DFT results

Crystal & Space group & System & Functional & Remark & Result \\
\hline
AlGaIn2Se4 & P1 & - & vdW-DF-C09 & - & computed band gap 0.39 eV \\
NbAuAl & P63/mmc & - & r²SCAN & - & formation energy -0.33 eV per atom \\
Cu2C2N2SeS & P3m1 & - & MS2 & doubtful: it includes the strain energy of another functional's geometry & formation energy 0.33 eV per atom \\
Ga3LaMg4 & P4/mmm & - & optB86b-vdW & - & density of states within about 0.2 eV of the Fermi level 0.376 states/eV per atom \\
Al3In2P2Sb3 & Cm & - & r²SCAN & - & mean distance from the P site to its 4 nearest neighbours 2.507 Å \\
PtAgCu2 & P2/m & - & r²SCAN & - & density of states within about 0.2 eV of the Fermi level 0.312 states/eV per atom; mean Fermi velocity 7.920 10⁵ m/s \\
C18H19F2FeN6O3S2 & Cc & - & rVV10 & doubtful & lattice constant a 8.890 Å; lattice constant b 20.58 Å; lattice constant c 11.40 Å \\
Ca2SiTe4 & Imma & Imma site ordering, fraction of unlike pairs = 62% & r²SCAN & doubtful: it includes the strain energy of another functional's geometry & formation energy -0.69 eV per atom \\